Simulation summary

crystal, space group, system, method, result
MnP-type IrSi, Pnma, "(100) surface, 5.6 Å film", GGA-PBE, DOS near EF (about ±0.2 eV) 0.829 states/eV per atom
InGaS2, -, "Cd substituting for Ga in a sheet, 1 in 9", HSE06@PBE, calculated largest spacing between adjacent energy levels near the Fermi level 1.542 eV; calculated occupied-unoccupied gap 0.896 eV; total magnetic moment per cell 1 Bohr magnetons; largest local spin magnetic moment μ_spin 0.098 Bohr magnetons